| Compound | Space group | Case | Theory | Remark | Result |
|---|---|---|---|---|---|
| Cd2UO5 | C2/c | electrons | r²SCAN+SOC | The electrons are so heavy that they may hop rather than move in bands, which the calculation assumes | Seebeck coefficient (1e+18 cm⁻³ doping, 300 K) -799 uV/K; Seebeck coefficient (1e+19 cm⁻³ doping, 300 K) -601 uV/K; Seebeck coefficient (1e+20 cm⁻³ doping, 300 K) -402 uV/K; Seebeck coefficient (1e+21 cm⁻³ doping, 300 K) -198 uV/K |
| lithium cadmium borate | P-1, triclinic | holes | r²SCAN+SOC | - | Seebeck coefficient (1e+18 cm⁻³ doping, 300 K) 770 uV/K; Seebeck coefficient (1e+19 cm⁻³ doping, 300 K) 571 uV/K; Seebeck coefficient (1e+20 cm⁻³ doping, 300 K) 375 uV/K; Seebeck coefficient (1e+21 cm⁻³ doping, 300 K) 187 uV/K |
| C₁₂H₁₈BaN₈O₁₀ | C2, monoclinic | holes | r²SCAN+SOC | - | Seebeck coefficient (1e+18 cm⁻³ doping, 300 K) 722 uV/K; Seebeck coefficient (1e+19 cm⁻³ doping, 300 K) 524 uV/K; Seebeck coefficient (1e+20 cm⁻³ doping, 300 K) 324 uV/K; Seebeck coefficient (1e+21 cm⁻³ doping, 300 K) 109 uV/K |
| lutetium calcium oxyborate | Cm, monoclinic | electron carriers | HSE06+SOC | - | Seebeck coefficient (1e+18 cm⁻³ doping, 300 K) -422 uV/K; Seebeck coefficient (1e+19 cm⁻³ doping, 300 K) -230 uV/K; Seebeck coefficient (1e+20 cm⁻³ doping, 300 K) -79 uV/K; Seebeck coefficient (1e+21 cm⁻³ doping, 300 K) -21 uV/K |
| SrGe₆N₈ | Imm2, orthorhombic | electron carriers | r²SCAN+SOC | - | Seebeck coefficient (1e+18 cm⁻³ doping, 300 K) -570 uV/K; Seebeck coefficient (1e+19 cm⁻³ doping, 300 K) -373 uV/K; Seebeck coefficient (1e+20 cm⁻³ doping, 300 K) -190 uV/K; Seebeck coefficient (1e+21 cm⁻³ doping, 300 K) -60 uV/K |
| MoO3 | Pna21 | electrons | HSE06+SOC | - | Seebeck coefficient (1e+18 cm⁻³ doping, 300 K) -546 uV/K; Seebeck coefficient (1e+19 cm⁻³ doping, 300 K) -351 uV/K; Seebeck coefficient (1e+20 cm⁻³ doping, 300 K) -188 uV/K; Seebeck coefficient (1e+21 cm⁻³ doping, 300 K) -69 uV/K |
| La2O2(O2) | C2/m | holes | r²SCAN+SOC | - | Seebeck coefficient (1e+18 cm⁻³ doping, 300 K) 735 uV/K; Seebeck coefficient (1e+19 cm⁻³ doping, 300 K) 537 uV/K; Seebeck coefficient (1e+20 cm⁻³ doping, 300 K) 343 uV/K; Seebeck coefficient (1e+21 cm⁻³ doping, 300 K) 170 uV/K |
| Mg₂HgZnS₄ | I-42m, tetragonal | electron carriers | r²SCAN+SOC | - | Seebeck coefficient (1e+18 cm⁻³ doping, 300 K) -306 uV/K; Seebeck coefficient (1e+19 cm⁻³ doping, 300 K) -131 uV/K; Seebeck coefficient (1e+20 cm⁻³ doping, 300 K) -36 uV/K |